First-principles data

CuInBr4 in I-4 was studied in DFT-PBEsol (remark: doubtful), where its ε(0) equals 6.6.

Ag2ScInBr6 in R3 was studied in DFT (r2SCAN), where its ε(0) equals 14.0.